Calculated properties

According to MACE-MPA-0+D3(BJ) (machine-learned potential), Tl$_{3}$Ga$_{3}$SeS$_{2}$Te$_{3}$ (P1) has a formation energy of -0.29 eV/atom.